{"compound": "adsorbate-free bixbyite In2O3(111)", "system": "etch step *InF2 + HF(g) → *InF2-F + H (on 1 O), where F is shared with In and In (HF splitting its H-F bond; once the site has reacted with 2 HF), simulation cell of 1.78 nm²", "method": "rev-vdW-DF2//r2SCAN+rVV10", "remark": "not checked against measurements", "pre-reaction adsorption energy (negative = favorable) [eV]": -1.04, "product energy relative to the separated reactants [eV]": -0.03}
{"compound": "α-cristobalite SiO2(101) with 4.9 Q3 silanols (single Si-OH) per nm²", "system": "reaction O-SiHMe2* + O3 → O-SiHMe(OOOMe)* (oxidant's insertion; following O-H* + SiH2Me2 → O-SiHMe2* + H2; the grafted Si is bonded to one O of the surface), A = 1.63 nm² per surface cell", "method": "ωB97M-V//r2SCAN+rVV10", "remark": "not checked against measurements", "adsorption energy prior to reaction, negative for binding [eV]": -0.33, "reaction energy ΔE, separated reactants → product, at the most favorable site found [eV]": -3.39}
{"compound": "clean GaAs(110)", "system": "reaction Zn(C2H5)2(g) → ZnC2H5* + C2H5* (dissociative adsorption; ZnC2H5 goes to the As atom and C2H5 to the Ga atom) at two top atoms that face each other across a trough (bare Ga and bare As), 1.35 nm² cell", "method": "r2SCAN+rVV10", "remark": "not checked against measurements", "adsorption energy prior to reaction, negative for binding [eV]": -1.00, "reaction energy from separated reactants to product [eV]": -1.16}
{"compound": "Si(100)-2×1 slab with the dangling bond of every dimer atom saturated by one H", "system": "reaction Si-H* + Zr(MeCp)2Me(OMe) → Si-Zr(MeCp)2(OMe)* + CH4 (ligand exchange on a hydrogen-ended surface), in-plane supercell area of 1.18 nm²", "method": "r2SCAN+rVV10", "remark": "not checked against measurements", "adsorption energy prior to reaction (negative values indicate binding) [eV]": -0.66, "energy of reaction ΔEr (reactants and products both separated) [eV]": -0.83, "energy of the separated products relative to the separated reactants for the best site identified [eV]": -1.34, "net energy change for adsorption plus surface reaction, starting from separated reactants and excluding product desorption [eV]": -0.96, "energy change on desorption of the product molecule (adsorbed → gas) [eV]": 0.13}
{"compound": "β-Si3N4(10-10) slab capped with 4.5 NH2/nm² and 4.5 NH/nm²", "system": "etch step (*N)SiF3 + HF(g) → *NH + SiF4(g) (HF breaking the last Si-N back bond; once the site has reacted with 2 HF; the site also has a dative bond to *NH2), simulation cell of 1.32 nm²", "method": "r2SCAN+rVV10", "remark": "not checked against measurements", "pre-reaction adsorption energy (negative = favorable) [eV]": -0.84, "energy of reaction for infinitely separated reactants and products [eV]": -0.40, "energy of reaction from infinitely separated reactants to surface-bound products prior to desorption [eV]": -1.47, "energy required to desorb the volatile reaction product [eV]": 1.07}
{"compound": "hydroxylated anatase TiO2(001), OH_t density = 4.7 nm⁻² (t = terminal)", "system": "reaction O-H* + TiCp2Me2 → O-Ti(C5H5)2Me* + CH4 (first ligand exchange), A = 1.28 nm² per surface cell", "method": "rev-vdW-DF2//r2SCAN+rVV10", "remark": "not checked against measurements", "adsorption energy prior to reaction, negative for binding [eV]": -0.63, "E_rxn (separated products vs. separated reactants) [eV]": -2.24, "E_rxn with the gaseous product still adsorbed, relative to the separated reactants [eV]": -2.42, "energy needed to release the adsorbed product into the gas phase [eV]": 0.18}
{"compound": "Cl-terminated Ge(001)-(2×1)", "system": "reaction SiH2(g) + Cl* → SiH2Cl* (insertion in a surface bond) at a surface Ge atom, A = 2.56 nm² per surface cell", "method": "HSE06-D3(BJ)//r2SCAN+rVV10", "remark": "not checked against measurements; a structure isn't fully relaxed", "adsorption energy prior to reaction, negative for binding [eV]": -1.31}
{"compound": "hydrogen-terminated InN(000-1) surface", "system": "reaction AlCH3(g) + H* → AlH(CH3)* (insertion in a surface bond) at a surface N atom, θ_H = 0.75 ML, cell area 1.30 nm²", "method": "rev-vdW-DF2//r2SCAN+rVV10", "remark": "not checked against measurements", "adsorption energy prior to reaction, negative for binding [eV]": -2.57, "reaction energy from separated reactants to product [eV]": -2.55}
{"compound": "amorphous Si2N2O with 1.7 NH2, 3.4 OH and 3.4 NH per nm²", "system": "reaction NH2* + H2S → SH* + NH3 (surface group's replacement), in-plane supercell area of 1.18 nm²", "method": "rev-vdW-DF2//r2SCAN+rVV10", "remark": "not checked against measurements; one patch of a glass that a learned potential made", "adsorption energy prior to reaction (negative values indicate binding) [eV]": -0.41}
{"compound": "2×1-reconstructed diamond(001) surface, otherwise fully H-terminated", "system": "reaction C2H4(g) → C2H4* (addition to dangling bonds; one C atom bonds to each site) at the two atoms of one dimer (bare C and bare C), A = 1.01 nm² per surface cell", "method": "RPBE//r2SCAN+rVV10", "remark": "not checked against measurements", "adsorption energy prior to reaction, negative for binding [eV]": 0.10, "reaction energy from separated reactants to product [eV]": -2.15}
{"compound": "hydroxylated β-Ga2O3(010), with 5.8 terminal OH and 5.8 bridging OH per nm²", "system": "reaction O-H* + ZnEt2 → O-ZnEt* + C2H6 (first ligand exchange), in-plane supercell area of 1.37 nm²", "method": "RPBE//r2SCAN+rVV10", "remark": "not checked against measurements", "adsorption energy prior to reaction (negative values indicate binding) [eV]": 0.47, "energy of reaction ΔEr (reactants and products both separated) [eV]": -1.42, "energy of the separated products relative to the separated reactants for the best site identified [eV]": -1.36, "net energy change for adsorption plus surface reaction, starting from separated reactants and excluding product desorption [eV]": -1.09, "energy change on desorption of the product molecule (adsorbed → gas) [eV]": -0.33}
{"compound": "hydroxylated hexagonal La2O3(0001) surface with 10.0 OH/nm²", "system": "reaction O-Ta(NMe2)4* + H2O → O-Ta(NMe2)3(OH)* + HNMe2 (co-reactant's ligand exchange; following O-H* + Ta(NMe2)5 → O-Ta(NMe2)4* + HNMe2; the grafted Ta is bonded to one O of the surface), A = 1.20 nm² per surface cell", "method": "HSE06-D3(BJ)//r2SCAN+rVV10", "remark": "not checked against measurements", "adsorption energy prior to reaction, negative for binding [eV]": -0.81, "E_rxn (separated products vs. separated reactants) [eV]": -0.37, "ΔE_rxn from the separated reactants to the separated products, at the most favourable site found [eV]": -1.11, "E_rxn with the gaseous product still adsorbed, relative to the separated reactants [eV]": -0.97, "energy needed to release the adsorbed product into the gas phase [eV]": 0.60}
{"compound": "clean AlSb (110) facet", "system": "reaction Si2H6(g) → SiH3* + SiH3* (dissociative adsorption; SiH3 goes to the Sb atom and SiH3 to the Al atom) at two bonded surface atoms (bare Al and bare Sb), A = 1.61 nm² per surface cell", "method": "RPBE//r2SCAN+rVV10", "remark": "not checked against measurements", "adsorption energy prior to reaction, negative for binding [eV]": 0.13, "reaction energy from separated reactants to product [eV]": -0.12}
{"compound": "five-coordinate site of α-AlF3(01-12)", "system": "ligand transfer F* + AlCl(CH3)2 → Cl* + AlF(CH3)2, which hands Cl to a top Al atom (originally bonded to 5 F; already with 2 Cl in place of as many F), surface area of 1.92 nm² per cell", "method": "r2SCAN+rVV10", "remark": "not checked against measurements", "pre-reaction adsorption energy, negative for a bound state [eV]": -2.25}
{"compound": "hydroxylated wurtzite ZnO(0001) with 5.6×10¹⁴ cm⁻² bridging OH groups", "system": "reaction O-Sn(NMe2)3* + H2O → O-Sn(NMe2)2(OH)* + HNMe2 (co-reactant's ligand exchange; following O-H* + Sn(NMe2)4 → O-Sn(NMe2)3* + HNMe2; the grafted Sn is bonded to one O and one OH of the surface), A = 1.08 nm² per surface cell", "method": "RPBE//r2SCAN+rVV10", "remark": "not checked against measurements; the polar slab has an unscreened field", "adsorption energy prior to reaction, negative for binding [eV]": -0.62, "E_rxn (separated products vs. separated reactants) [eV]": -0.82, "ΔE_rxn from the separated reactants to the separated products, at the most favourable site found [eV]": -1.57, "E_rxn with the gaseous product still adsorbed, relative to the separated reactants [eV]": -0.68, "energy needed to release the adsorbed product into the gas phase [eV]": -0.13}
{"compound": "Cl-terminated Ge(001)-(2×1)", "system": "reaction AsH3(g) + Cl* → AsH2* + HCl(g) (exchange with a surface group; the two bonds swap partners) at a surface Sn atom next to Ge, A = 2.56 nm² per surface cell", "method": "r2SCAN+rVV10", "remark": "not checked against measurements", "adsorption energy prior to reaction, negative for binding [eV]": -0.21, "E_rxn (separated products vs. separated reactants) [eV]": -0.08, "E_rxn with the gaseous product still adsorbed, relative to the separated reactants [eV]": -0.18, "energy needed to release the adsorbed product into the gas phase [eV]": 0.11}
{"compound": "clean InAs(001) β2(2×4)", "system": "reaction GaCl3(g) → GaCl2* + Cl* (dissociative adsorption; GaCl2 goes to the As atom and Cl to the In atom) at a threefold atom at the trench's edge and the dimer atom that it bears (bare In and bare As), A = 2.96 nm² per surface cell", "method": "r2SCAN+rVV10", "remark": "not checked against measurements", "adsorption energy prior to reaction, negative for binding [eV]": -1.76, "reaction energy from separated reactants to product [eV]": -1.16}